Computed values

Calculations on Nd3ScBi5 [P63/mcm] with r2SCAN+rVV10 yield a shear modulus of elasticity of 30 GPa and a Young's modulus of 77 GPa.

Calculations on ordered Tl₂SiTe₂.₅Se₀.₅ [P1̄] with r2SCAN+rVV10 yield a lattice thermal conductivity κa at 300 K from r2SCAN BTE calculations of 0.28 W/m-K, a κ_lat,b (300 K, BTE, r2SCAN) of 0.22 W/m-K, a κL along c at 300 K (r2SCAN-BTE) of 0.25 W/m-K, a phonon mean-free-path at a normalised accumulated thermal conductivity of 0.5 at 300 K (Peierls–Boltzmann equation, r²SCAN) of 14.9 nm, a r2SCAN-BTE orientationally averaged lattice thermal conductivity at 300 K in the isotopically pure limit of 0.26 W/m-K and a fractional four-phonon contribution to the inverse lifetime of heat-carrying phonons at 300 K from Boltzmann transport theory at the r2SCAN level of 23.0 %.